Computed values

DFT (r2SCAN) predicts that monoclinic Bi3SSe3 (10-1) (#11) has an Ead (intact CO2, r2SCAN) of -0.18 eV. hybrid DFT (HSE06) predicts that SrTh3CN3 (R3m) has a calculated VBM–CBM gap of 0.0 eV. DFT (r2SCAN) predicts that orthorhombic thallium rhodium oxide TlRhO3 (#62) has a crystallographic density Dx of 10.10 g cm⁻³, a formation energy ΔEcp relative to the most competing phases of 58 meV per atom and a cohesive energy Ec of 4.03 eV per atom. DFT (r2SCAN) gives tetragonal V3Au intermetallic (#129) a magnetic moment per atom of 0.0 μB per atom. r2SCAN+U gives rhombohedral Mn2O25P6Si3 (#148) a heat of formation of -2.5 eV per atom. r2SCAN+rVV10 gives cubic Nb2VAl intermetallic (#225) a magnetic moment per atom of 0.0 μB per atom. r2SCAN+rVV10 predicts that triclinic tin tantalum oxide Sn2Ta2O7 (#1) has a bulk modulus B of 79 GPa. DFT (r2SCAN) gives monoclinic neodymium tantalum oxide NdTaO4 (100) (#14) (remark: 4f levels left out) an E_vac − E_VBM of 5.9 eV.